Computed values

Crystal, Symmetry, Case, Functional, Remark, ΔHf [eV atom⁻¹]
CuAgIn2S4, P-4m2, 2 + 2 superlattice, DFT (PBEsol), -, -0.47
NaLiTi4O6, P-3m1, 1 + 1 superlattice, DFT (PBE), -, -2.49
rhombohedral Pt3Sn2TeS, R3m, -, DFT (PBEsol), doubtful: it relaxed to a cell whose proportions differ from the given one's by over 8%, -0.28
Ge2SnSiO8, P1, 2 + 2 superlattice, DFT (PBE), doubtful: it includes the strain energy of another functional's geometry, -1.79
monoclinic PdCo4, C2/m, -, MACE-MPA-0 (machine-learned potential), -, 0.06
trigonal MgZnTe2, P3m1, -, PBE+D3(BJ), doubtful: it includes the strain energy of another functional's geometry, -0.56
InGa2P3, P3m1, -, DFT (PBEsol), -, -0.31
Y2Nb2N4SeS, P-6m2, 1 + 1 superlattice, DFT (PBEsol), -, -1.45